Computed values

## 8-formula-unit CaTiO$_3$ perovskite supercell with 1 Nd substituted for Ca and 1 Al for Ti, one quasi-random cell, stress-free, space group P1, pseudocubic axes a ≤ b ≤ c
DFT-LDA results
remark: not checked against measurements; the perovskite cell's tilts and polarity may come from its cation order
mean octahedron–anion–octahedron bond angle: 154.3 degrees
largest absolute difference between a cell angle and 90°: 0.9 degrees

## AlGa$_3$P$_4$ (P$\bar{4}$3m), copper in an interstitial position, an ordered alloy, with the pure elements as reservoirs
HSE06 hybrid DFT results
remark: a lower state may be missing; not checked against measurements
ΔH$_f$ (E$_F$ = E$_{VBM}$ + E$_g$/2): 1.35 eV
stable charge state q at midgap E$_F$: 1 e
defect formation energy ΔH$_D$,q (q = +1, E$_F$ = E$_V$): 0.21 eV
defect formation energy ΔH$_D$,q (q = 0, E$_F$ = E$_V$): 2.35 eV

## β-Si3N4(0001) with 6.0 NH2 and 6.0 NH per nm², band of the symmetric N-H stretch of NH2 bonded to Hf (2 modes per cell) at the reacting site after the step N-Hf(NH2)(NMe2)2* + NH3 → N-Hf(NH2)2(NMe2)* + HNMe2 (earlier: Hf(NMe2)4 binds at N-H and loses NMe2 as HNMe2, then NH3 replaces the grafted group's NMe2 with NH2, releasing HNMe2), 1.5 nm² cell
DFT (PBEsol) results
remark: another conformer than in r2SCAN+rVV10; the product may have lower forms
mean length of the bonds involved in the stretch: 1.022 Å

## Mo in place of one Si atom 5.0 Å below the Si/Ti-terminated TiSi(210) surface, axes b < c < a
rev-vdW-DF2 results
remark: this method missed its lab check on pure metals
formation energy of substitutional Mo on the Si site (referenced to the elemental solids): 2.78 eV

## single Co adatom on Mo(110) with Ge in a quarter of its top layer
transition-state theory on PBEsol with r2SCAN+rVV10's prefactor results
remark: not checked against measurements; the added element's arrangement is assumed
surface-diffusion hop rate per path, lowest-barrier direction, 25 °C: 31 s⁻¹
surface-diffusion hop rate per path, lowest-barrier direction, 100 °C: 4900 s⁻¹
surface-diffusion hop rate per path, lowest-barrier direction, 250 °C: 1.6e+06 s⁻¹
surface-diffusion hop rate per path, lowest-barrier direction, 400 °C: 3.9e+07 s⁻¹

## monoclinic HfO2 (P21/c), Ca on Hf's site next to Nb on Hf's site, charge -1
r2SCAN meta-GGA results
remark: such values missed their lab check
O 1s binding energy shift relative to defect-free bulk in the initial-state approximation (single atom 1.3 Å from the defect centre): -0.08 eV
O 1s binding energy shift relative to defect-free bulk in the initial-state approximation (single atom 1.4 Å from the defect centre): 0.27 eV
O 1s binding energy shift relative to defect-free bulk in the initial-state approximation (single atom 2.4 Å from the defect centre): 0.43 eV
O 1s binding energy shift relative to defect-free bulk in the initial-state approximation (single atom 2.6 Å from the defect centre): -0.88 eV
O 1s binding energy shift relative to defect-free bulk in the initial-state approximation (single atom 2.7 Å from the defect centre): -0.18 eV
O 1s binding energy shift relative to defect-free bulk in the initial-state approximation (single atom 2.8 Å from the defect centre): -0.48 eV

## IrCl3 adsorbed on Si-terminated IrSi(011) (axes b < a < c) precovered with 3.8 N(CH3)2 per nm², 1.57 nm² cell
RPBE//rev-vdW-DF2 results
remark: the same calculation in rev-vdW-DF2 missed its lab check on clean surfaces; the layer rearranges into a higher form than its reference, and a lower one may exist; an adsorbed state may be short-lived; it may split as it lands
binding energy to the surface (negative if bound): -2.05 eV

## C-doped Pca2₁ HfO$_2$ with C substituting on 3.12% of the anion sublattice and compensating O vacancies on 3.12% of O sites, stress-free, Hf32C2O60 cell
HSE06 hybrid DFT results
remark: not checked against measurements
Hill bulk modulus, B$_H$: 219 GPa
modulus of rigidity (Hill average): 110 GPa

## h-BN (P6$_3$/mmc), complex of a beryllium atom occupying a boron lattice site and a boron vacancy defect, at the measured lattice, charge -1, spin 1/2, about C1 symmetry, nucleus: N with 3 B at 1.43 to 1.44 Å, 2.39 Å from the atom with the most spin
r2SCAN on HSE06 geometries results
¹⁴N NQCC: -0.28 MHz
atomic spin population (Voronoi partitioning): 0.043 electrons

## single Sr atom adsorbed on a free-standing 1H-MoS$_2$ monolayer containing one substitutional Nb at one Mo site, where it lands
r2SCAN+rVV10 results
Bader effective charge of Sr, positive for electron loss: 1.58 e
nearest-neighbor Sr–S distance: 2.77 Å
nearest-neighbor Sr–Nb distance: 3.56 Å

## In-Zn-O in the amorphous phase (In:Zn at. ratio 1:2), In atom (bonded to 6 O; to 5 O without the defect; 3.39 Å from the defect) at interstitial H (charge -1; as H on metal; nearest metals Zn at 1.8 Å, In at 2.0 Å, In at 2.1 Å, Zn at 2.9 Å and Zn at 2.9 Å)
r2SCAN meta-GGA results
remark: such values missed their lab check, which had only other elements; a learned potential made the glass; usually not the lowest form at this charge; includes a lasting rearrangement of the glass
quadrupole coupling constant C_Q of ¹¹⁵In: -136 MHz
electric-field-gradient (EFG) asymmetry η: 0.59

## SiH$_3$SiH$_2$* → SiH$_3$* + SiH$_2$* on O-precovered, Si-terminated Mo$_3$Si(110) (5.9 O/nm²), 1.35 nm² cell
r2SCAN+rVV10//rev-vdW-DF2 results
remark: not checked against measurements; the layer rearranges into a higher form than its reference, and a lower one may exist; an adsorbate has partly split
reaction energy relative to isolated adsorbed species, without coadsorbate interactions: -0.41 eV

## InGaZnO4 (R3m) with S on 1.56% of the O sites (7.7×10²⁰ cm⁻³), crystal with Ga and Zn in separate layers, periodic array of neutral dopants, site beside 1 Ga and 3 Zn, at the undoped r2SCAN lattice, site symmetry 3m
r2SCAN meta-GGA results
remark: not checked against measurements; another form is close in energy, and other methods may prefer it
average S nearest-neighbor distance: 2.252 Å
shortest nearest-neighbour bond length at the sulfur atom: 2.238 Å
longest first-neighbour distance around the sulfur atom: 2.293 Å
magnitude of the S off-centring from the lattice site: 0.20 Å
average distance from the original host atom to its nearest neighbors before substitution: 1.988 Å
direction-averaged linear strain of the lattice at zero stress: 0.296 %

## Hf$_2$Si$_2$O$_5$N$_2$ (amorphous), reaction Si-O + NH3 → Si-NH2 + H-O of one molecule with one Si-O bond, at one 1.59 Å bond picked for a low transition state, with the attacked Si bonded to 3 O and 1 N, and the leaving O to 1 Si and 1 Hf at an angle of 132° to the bond
rev-vdW-DF2 on r2SCAN+rVV10 geometries results
remark: not checked against measurements; a learned potential made the glass; other bonds change too; the search is unsure in glasses with a metal
E(pre-reaction complex) − E(empty glass) − E(free molecule): -1.25 eV

## HfO$_4$Zr (Pc), complex of an aluminum atom occupying a zirconium lattice site and a tungsten atom occupying a hafnium lattice site, polar orthorhombic phase, Hf and Zr in alternate (001) planes, charge +1, atom: O with 1 W at 1.88 Å, 1 Zr at 2.11 Å and 1 Hf at 2.24 Å, 1.9 Å from the defect
r2SCAN ΔSCF results
remark: such values missed their lab check
O 1s core-level shift relative to the same site in the perfect crystal: 0.43 eV
O 1s XPS chemical shift vs. the mean of all oxygen sites in the defect-free crystal: 0.64 eV
initial-state O 1s binding-energy shift with respect to the corresponding site in the pristine crystal: 0.69 eV
core-hole screening component of the oxygen 1s XPS chemical shift vs. the same crystallographic site in the defect-free crystal: -0.26 eV

## wz-Al$_{0.67}$Sc$_{0.33}$N:Ca,Hf with 4.17% Ca and 4.17% Hf as percentages of all cation sites, stress-free, one quasi-random Al28Sc16Hf2Ca2N48 cell, single domain
DFT (PBEsol) results
remark: not checked against measurements
C11: 271 GPa
C12: 147 GPa
C13: 132 GPa
C33: 165 GPa
C44: 92 GPa